DFT results

SiF3(ads) on NiSi(111) with Ni/Si termination; optB88-vdW//rev-vdW-DF2 (remark: the same calculation in rev-vdW-DF2 missed its lab check); formation energy referenced to gas-phase HF, SiH4 and H2: -4.88 eV
F interstitial in amorphous In-Zn-O (In:Zn = 1:3), site where it relaxes to a fluoride ion in the -1 charge state, d(F–In) = 2.15 Å, d(F–Zn) = 2.16, 2.24 Å, EF = EC, μ_F = ½E(F2); HISS (remark: a learned potential made the glass; not checked against measurements; one site in one model); E^f (q = -1): -3.42 eV
Ni(CH2CHCH2)Cp adsorbed on Al/Ni-terminated NiAl(110) precovered with 2.1 CH2CHCH2 per nm², 0.94 nm² cell; rev-vdW-DF2 (remark: this method missed its lab check on clean surfaces); formation energy (against Ni(CH2CHCH2)Cp(g)): -0.71 eV; ΔE_ads relative to the clean surface (positive = weaker adsorption): -0.11 eV
interstitial fluorine in amorphous InGaZnO4, fluoride site at q = -1, F–In bond lengths 2.12 and 2.12 Å, Fermi level at the CBM, referenced to ½F2; HSE06 (relaxed in HSE06) (remark: a learned potential made the glass; not checked against measurements; one site in one model); E^f (q = -1): -3.51 eV
Ir(cyclo[CCH2CH2CHCHCH2CH2CH])(MeCp) adsorbed on Ir(111); rev-vdW-DF2 (remark: this method missed its lab check); energy of formation from Ir(s), CH4(g) and H2(g): 11.35 eV
P atom adsorbed on the Mo(110) surface; rev-vdW-DF2 (remark: this method missed its lab check); energy of formation from PH3(g) and H2(g): -2.44 eV
Ti(NH2)Br adsorbed on N/Ti-terminated TiN(100); optB88-vdW//rev-vdW-DF2 (remark: the same calculation in rev-vdW-DF2 missed its lab check); formation energy (reference phases: Ti(s), HBr(g), NH3(g), H2(g)): -3.16 eV
atomic H adsorbed on Al-terminated θ-CuAl2(001) precovered with 21.9 Cu per nm², slab area 1.46 × 10⁻¹⁴ cm² per cell; rev-vdW-DF2 (remark: this method missed its lab check on clean surfaces; the surface itself rearranges; the layer rearranges into a lower form than its reference; an adsorbed state may be short-lived; the layer is metastable); E_f [reference species: H2(g)]: 0.36 eV; ΔE_ads relative to the clean surface (positive = weaker adsorption): 0.45 eV
NH(ads) on Rh(111); optB88-vdW//rev-vdW-DF2 (remark: the same calculation in rev-vdW-DF2 missed its lab check); energy of formation from NH3(g) and H2(g): -0.24 eV
SiN(C(CH3)(NCH3))(CH3) adsorbed on the Cu(111) surface; RPBE//rev-vdW-DF2 (remark: the same calculation in rev-vdW-DF2 missed its lab check); E_form using CH4, NH3, SiH4 and H2 gases as references: 5.58 eV
c-CCHCHCHCH on CoSi2(110) with mixed Co/Si termination; optB88-vdW//rev-vdW-DF2 (remark: the same calculation in rev-vdW-DF2 missed its lab check); energy of formation from CH4(g) and H2(g): 5.53 eV
+2 charged peroxide defect (self-trapped holes) in amorphous indium gallium zinc oxide (In:Ga:Zn = 3:2:1), on atoms at most a few Å from an O site at the VB maximum, starting bond distances to Zn/In/In = 1.90/2.08/2.10 Å, EC − EF = 0, ref. perfect film; HSE06 (remark: a learned potential made the glass; not checked against measurements, and a related check on crystals missed; one site in one model); E^f (q = +2): 2.78 eV
O-precovered Ru(0001) (9.8 O per nm²) with adsorbed COH, slab area 1.02 × 10⁻¹⁴ cm² per cell; RPBE//rev-vdW-DF2 (remark: the same calculation in rev-vdW-DF2 missed its lab check on clean surfaces); formation energy referenced to gas-phase CH4, H2O and H2: 2.03 eV; ΔE_ads relative to the clean surface (positive = weaker adsorption): 0.55 eV
PH2* on Si-terminated PtSi(011) (setting with b < a < c); optB88-vdW//rev-vdW-DF2 (remark: the same calculation in rev-vdW-DF2 missed its lab check); energy of formation from PH3(g) and H2(g): -1.03 eV
V_O defect in the interface region of a-Al2O3 on a-InGaZnO4, 1.6 Å from interface 2 in a-InGaZnO4, coordinated by 2 In and 2 Zn, EF at the a-InGaZnO4 VBM, chemical potential referenced to O2 molecules; HISS (remark: one site in one model; includes a wider rearrangement of the stack; not converged with the cell's size; a lower structure may be missing; not checked against measurements); defect formation energy E_f for q = +2: -2.74 eV
Pt(CH3)(ads) on Pt(111); r²SCAN+rVV10//rev-vdW-DF2 (remark: the same calculation in rev-vdW-DF2 missed its lab check); energy of formation from Pt(s), CH4(g) and H2(g): 1.04 eV
interstitial H near the interface of amorphous SiO2 on amorphous InGaZnO4, 3.5 Å into the amorphous InGaZnO4 from interface 1, bonded to 1 O at charge +1, bonded to 1 Ga at charge -1, Fermi level at the VBM of amorphous InGaZnO4, against H2 molecules; HISS (remark: one site in one model; not checked against measurements); defect formation energy E_f for q = +1: -3.86 eV
Ti(C6H6)/γ-TiAl(110) (Al-terminated); r²SCAN+rVV10//rev-vdW-DF2 (remark: the same calculation in rev-vdW-DF2 missed its lab check; the energy of spin polarization is rev-vdW-DF2's; the slab's lower magnetic state isn't used); energy of formation from Ti(s), CH4(g) and H2(g): 5.24 eV
cyclo[CH2CH2CHCHCH] adsorbed on Ni(111); optB88-vdW//rev-vdW-DF2 (remark: the same calculation in rev-vdW-DF2 missed its lab check); energy of formation from CH4(g) and H2(g): 4.07 eV
TaNCl3 adsorbed on (10-11)-oriented ε-TaN terminated by nitrogen atoms; r²SCAN+rVV10//rev-vdW-DF2 (remark: the same calculation in rev-vdW-DF2 missed its lab check); formation energy (reference phases: Ta(s), HCl(g), NH3(g), H2(g)): -7.67 eV
SiN adsorbed on Al/Ir-terminated IrAl(110); r²SCAN+rVV10//rev-vdW-DF2 (remark: the same calculation in rev-vdW-DF2 missed its lab check); formation energy referenced to gas-phase NH3, SiH4 and H2: -0.06 eV
Cl_i defect in amorphous In-Ga-Zn oxide, cation ratio In:Ga:Zn = 1:1:2, at a site where it rests at charge -1 as a chloride ion, with Cl bonded to Zn at 2.42 Å, Zn at 2.57 Å, Zn at 2.78 Å, In at 2.90 Å, Fermi level at the conduction band minimum, against ½Cl2; HSE06 (remark: a learned potential made the glass; not checked against measurements; one site in one model); E^f (q = -1): -0.29 eV
CHCHCH adsorbed on Si-terminated tetragonal MoSi2(112); optB88-vdW//rev-vdW-DF2 (remark: the same calculation in rev-vdW-DF2 missed its lab check); energy of formation from CH4(g) and H2(g): 3.15 eV
Cl_O defect in a-In-Zn-O (In/Zn = 1/2), O position with first-shell Zn at 1.95, 2.03 Å and In at 2.12, 2.51 Å in the undefected host, EF at the CB minimum, (1/2)Cl2 and (1/2)O2 as energy references; r2SCAN (remark: a learned potential made the glass; not checked against measurements; one site in one model; in a larger cell the conduction band may take its electrons; includes a lasting rearrangement of the glass); E^f (q = -1): 2.54 eV
O vacancy close to the Si(001)/HfO2 interface, 5.2 Å into the amorphous HfO2 from interface 2, the lower (001) face of Si against HfO2, at a site bonded to 3 Hf, Fermi level at the VBM of Si, against O2 molecules; HSE06 (remark: one site in one model; not checked against measurements); defect formation energy E_f for q = +1: 5.53 eV; defect formation energy E_f for q = 0: 6.67 eV
Ti(N(CH3)2)2Cl adsorbed on Al-terminated Al3Ti(110); rev-vdW-DF2 (remark: this method missed its lab check); formation energy w.r.t. Ti(s) + CH4(g) + NH3(g) + HCl(g) + H2(g): -0.56 eV
CCCC on δ-Ni2Si(100), Ni-terminated, in the b < a < c axis setting; rev-vdW-DF2 (remark: this method missed its lab check); energy of formation from CH4(g) and H2(g): 7.93 eV
SiHCl adsorbed on Si-terminated C54-TiSi2(111); RPBE//rev-vdW-DF2 (remark: the same calculation in rev-vdW-DF2 missed its lab check; some starts fell apart, so it may be short-lived); formation energy referenced to gas-phase SiH4, HCl and H2: -0.80 eV
+2 charged peroxide defect (self-trapped holes) in amorphous indium gallium zinc oxide (In:Ga:Zn = 1:3:6), on atoms within a few Å of an O site at the top of the valence band, originally bonded to Zn at 1.95 Å, Zn at 1.96 Å, Zn at 2.04 Å, Zn at 2.06 Å, Fermi level at the conduction band minimum, against the perfect film; DD-PBE0 (remark: a learned potential made the glass; not checked against measurements, and a related check on crystals missed; one site in one model); E^f (q = +2): 5.28 eV
interstitial O in amorphous In-Ga oxide (In:Ga = 1:2), at a site where it rests at charge 0 as a peroxide ion, with O bonded to Ga at 1.82 Å, and O bonded to Ga at 1.81 Å, Ga at 2.22 Å, Fermi level at the conduction band minimum, against ½O2; DD-PBE0 (remark: a learned potential made the glass; not checked against measurements, and a related check on crystals missed; one site in one model); E^f (q = 0): 1.20 eV
interstitial N2 molecule in 1:4:1 amorphous In-Ga-Zn oxide (ratio In:Ga:Zn), site: beside a void, form at q = 0: N2 molecule, metal bonds: none on either N, EC − EF = 0 eV, reference: N2(g); DD-PBE0 (remark: a learned potential made the glass; not checked against measurements; without dispersion; one site in one model); E^f (q = 0): 1.51 eV
W self-adatom on the (110) face of BCC W, bulk-truncated surface; PBEsol (remark: not checked against measurements); formation energy referenced to the bulk: 1.39 eV